Computed values

According to DD-PBE0, Ba4AsCl5 (space group Immm) has a theoretical minimum direct band gap of 3.178 eV. According to optB88-vdW, NaInH4 (space group Cmcm, #63) has a theoretical minimum direct band gap of 4.480 eV. At the DFT (LDA) level, BaMgZrSe4 (space group P4/nbm, #125) (biaxially strained by +1.6% in the (001) plane) shows a theoretical minimum direct band gap of 2.397 eV. At the DD-PBE0 level, InAl3P3Sb (space group Pmm2) (+1.5% biaxial strain in the (001) plane) shows a theoretical minimum direct band gap of 1.592 eV.